Calculated properties

Calculations on a (110) thin film of Zr<sub>3</sub>Te (about 10 Å thick) with HISS yield a computed band-gap energy of 0.0 eV.

With DFT (r2SCAN), we obtain for the (100) surface of Cs2PtHgBr6 (space group I4/mmm) (11.7 Å film) an E<sub>surf</sub> of 0.2 J/m^2.

Calculations on a neutral Co vacancy in RuCo<sub>2</sub>PtAl<sub>4</sub> (space group R-3m) (32-atom cell) with DFT (r2SCAN) yield an avg. 1NN radial relaxation around the defect (+ outward, − inward) of -0.055 angstrom and a maximum host-atom displacement Δr<sub>max</sub> of 0.076 angstrom.

Calculations on a neutral Ga vacancy in ScGaN<sub>2</sub> (space group C2/m) (32-atom cell, from the pure elements) with rev-vdW-DF2 (remark: doubtful: it includes the strain energy of another functional's geometry) yield a formation enthalpy of 4.9 eV.

Calculations on a two-dimensional (2D) nanosheet of VSn<sub>3</sub>SSe<sub>7</sub> (space group Cm) (1 layer) with HSE06+D3(BJ) yield a net magnetization of 0.1 μB per atom.

With DFT-LDA, we obtain for a (0001) thin film of La<sub>2</sub>Pt<sub>6</sub>Zn (about 12 Å thick (on the ordered crystal's own axes)) a computed band-gap energy of 0.0 eV.

Calculations on a neutral O vacancy in sodalite-type zinc monoxide (24-atom cell) with DFT (PBEsol) yield a median of the energy distribution of optical transitions of 5.003 eV.

Calculations on a neutral Cu vacancy (7-fold site) in MgCuAs (space group P3m1) (54-atom cell) with hybrid DFT (HSE06) (remark: doubtful: the average over energy may be far from the value at the Fermi level itself, and can even change the other way) yield a mean density of states in a window of roughly ±0.4 eV centred on E<sub>F</sub> of 0.053 states/eV per atom.

Calculations on a neutral Sb vacancy in AuSn<sub>3</sub>Sb<sub>2</sub> (space group I4/mmm) (30-atom cell, from the pure elements) with BEEF-vdW (remark: doubtful: it includes the strain energy of another functional's geometry) yield a formation enthalpy of 0.2 eV.

With AM05, we obtain for neutral interstitial Te in Sc<sub>4</sub>P<sub>3</sub>Te (space group P6<sub>3</sub>/mmc) (48-atom cell) a mean density of states in a window of roughly ±0.4 eV centred on E<sub>F</sub> of 0.305 states/eV per atom.

With hybrid DFT (HSE06), we obtain for neutral H in an interstitial position in WAl<sub>3</sub> (space group C2/m) (32-atom cell) a mean density of states in a window of roughly ±0.4 eV centred on E<sub>F</sub> of 0.147 states/eV per atom.

Calculations on a (11-20)-oriented surface of BaGdO<sub>2</sub> (space group R-3m) (7.1 Å film) with DFT (PBEsol) yield a mean distance to the closest neighbouring atom of 2.327 angstrom, a slab thickness between the outermost nuclei of 6.291 angstrom and a shortest nearest-neighbor distance of 2.176 angstrom.